When a 3-fold supercell of the Σ11(113) copper grain boundary with carbon segregated to interstices 1 and 3 is calculated with r²SCAN, the segregation energy per point defect is -0.68 eV, the grain boundary energy is -0.329 J m-2, the excess volume per unit area is 0.560 Å and the RA product is 0.6379 fΩ m².